Computed values

| Compound | Symmetry | Theory | Formation energy [eV/atom] |
|---|---|---|---|
| TbSb₂ | Cmce, No. 64 | r²SCAN+rVV10 | -0.9 |
| ordered Hg₀.₅Zn₀.₅SnP₂ | I4̄, No. 82 | r2SCAN | -0.1 |
| NbSi₂N₄ | P6₃/mmc, No. 194 | r2SCAN | -1.2 |
| LaCrTeO₆ | P3̄1c, No. 163 | r²SCAN+U | -2.4 |
| Rh₆VO₄(PO₄)₅ | Imm2, No. 44 | r2SCAN | -1.7 |
| Mg₆NbO₈ | Cmmm, No. 65 | r2SCAN | -2.9 |
| In₃SeS₃ | R3̄m, No. 166 | r²SCAN+rVV10 | -0.7 |
| NdTa7O19 | P1 | HSE06 | -3.0 |